* orthorhombic TlSr2Cu2AmO7 (#25): r²SCAN+U mean net atomic charge of Tl from Bader analysis 1.36 e, mean net atomic charge of Sr from Bader analysis 1.62 e, mean net atomic charge of Cu from Bader analysis 1.09 e, mean net atomic charge of Am from Bader analysis 2.08 e, mean net atomic charge of O from Bader analysis -1.26 e
* monoclinic Li2La3In4 (#12): r²SCAN E_form -0.57 eV atom⁻¹
* monoclinic C6H20N3O8P (#4): r²SCAN+rVV10 shifted to the HSE06 gap direct absorption onset at α = 1 μm⁻¹ 6.15 eV, calculated absorption onset energy minus bandgap 0.04 eV, direct absorption onset at α = 10 μm⁻¹ 6.17 eV, direct absorption coefficient at 589 nm 0.00 per μm, maximum theoretical PV efficiency for a 0.5-micrometer-thick absorber (direct absorption only) 0.0 %
* triclinic FeNi3Pt (#2): HSE06 calculated band gap 0.00 eV